In-Ga-Zn oxide (amorphous, 2:3:1 metal atomic ratio), O atom (bonded to 3 Ga; 2.55 Å from the defect) at interstitial H (charge -1; as a hydroxyl; nearest metals Ga at 2.4 Å, Zn at 2.6 Å, In at 2.8 Å, Ga at 3.0 Å and Ga at 3.1 Å) / LAK on r2SCAN geometries (remark: such values missed their lab check; a learned potential made the glass; metals trap two of the electrons, and in HSE06 such forms are almost never as stable as charge +1; includes a lasting rearrangement of the glass; the sign means little, as η is near 1) / nuclear quadrupole coupling constant C_Q of ¹⁷O: 5.22 MHz
amorphous Ga-Zn-O with Ga:Zn = 2:1, O atom (bonded to 1 Ga and 2 Zn; 3.71 Å from the defect) at an O vacancy (charge 0; the missing O was bonded to 2 Ga and 1 Zn; nearest metals Zn at 1.3 Å, Ga at 1.6 Å, Ga at 2.8 Å, Ga at 3.2 Å and Ga at 3.5 Å) / HSE06 on r2SCAN geometries (remark: such values missed their lab check; a learned potential made the glass; includes a lasting rearrangement of the glass) / nuclear quadrupole coupling constant C_Q of ¹⁷O: 4.53 MHz
amorphous Ga-Zn-O with Ga:Zn = 5:1, O atom (bonded to 3 Ga; 2.68 Å from the defect) at an O vacancy (charge 0; the missing O was bonded to 3 Ga; nearest metals Ga at 1.3 Å, Ga at 1.4 Å, Ga at 3.0 Å, Ga at 3.2 Å and Ga at 3.5 Å) / HSE06 on r2SCAN geometries (remark: such values missed their lab check; a learned potential made the glass; includes a lasting rearrangement of the glass) / nuclear quadrupole coupling constant C_Q of ¹⁷O: 6.32 MHz